SnHf2SiO8 (space group I-4m2, tetragonal)
functional: LDA
elastic stiffness c33: 473.1 GPa
elastic stiffness c44: 55.68 GPa
Voigt-Reuss-Hill Poisson ratio ν_VRH: 0.357
polycrystalline longitudinal sound velocity: 6.532 km/s
speed of sound (shear waves, polycrystal): 3.079 km/s
Debye temperature Θ_D from the average sound velocity: 455.9 K

Fe4TeSO12 (space group Cmmm)
functional: PBEsol
net magnetic moment μ: 0.47 μ_B/atom